Computed values

r²SCAN predicts that orthorhombic Mg2PdGa3 (Cmcm) has a formation energy of -0.36 eV/atom. r²SCAN gives monoclinic Ac2MgThO6 (P21/c) a formation energy of -3.52 eV/atom. r²SCAN predicts that rhombohedral RbSr3BiO6 (R-3c) has a formation energy of -2.21 eV/atom. r²SCAN predicts that orthorhombic Li4CdN2 (Immm) has a formation energy of -0.30 eV/atom. r²SCAN gives KPt3Al2 (P6/mmm) a formation energy of -0.78 eV/atom. HSE06+D3 predicts that Zr2Se3S3 (Pm) has a formation energy of -1.32 eV/atom. r²SCAN+rVV10 predicts that tetragonal Y2S3 (I-42d) (spin-restricted) has a formation energy of -2.39 eV/atom. In the lab, Y2S3 (P21/m) shows a formation enthalpy of -1180 kJ/mol (298 K). r²SCAN+rVV10 predicts that triclinic BiAlCl6 (P-1) has a formation energy of -1.53 eV/atom. r²SCAN+D4 gives tetragonal HfSiSe (P4/nmm) a formation energy of -1.12 eV/atom. r²SCAN+rVV10 predicts that trigonal Sb2SeI (P-3m1) has a formation energy of -0.23 eV/atom. r²SCAN+rVV10 gives Pd2HgTe (P-6m2) a formation energy of -0.21 eV/atom. r²SCAN gives tetragonal Pt2Zn (I4/mmm) a formation energy of -0.44 eV/atom. r²SCAN+rVV10 predicts that monoclinic Ge3TeI2Br2 (C2) has a formation energy of -0.31 eV/atom. r²SCAN+rVV10 predicts that Cd2PbAs2 (P-3m1) has a formation energy of -0.17 eV/atom. r²SCAN gives tetragonal Cd(BH4)2 (P-4n2) a formation energy of -0.04 eV/atom. r²SCAN predicts that orthorhombic KCu2VSe4 (Ama2) has a formation energy of -0.82 eV/atom.